Simulation summary

Calculations on spinel cobalt rhodite with r²SCAN yield an atomic volume of 11.0 Å³ per atom. With r²SCAN, we obtain for RhLi2 in P6/mmm an atomic volume of 13.2 Å³ per atom.